HSE run on orthorhombic LaGaO3 finished: electronic permittivity = 4.35, lowest optical vibration at Γ = 77 cm⁻¹, highest vibration at Γ, with the longitudinal shift = 709 cm⁻¹
r²SCAN run on rhombohedral Al4C3, point defect V_{Al} (q = 0) finished: change of the net moment by a vacancy = 1.13 μB
r²SCAN run on Sm3GaC (Pnma) finished: formation energy = -0.49 eV per atom
r²SCAN run on YAu3Ga (Pnma) finished: net magnetic moment = 0.00 μB per atom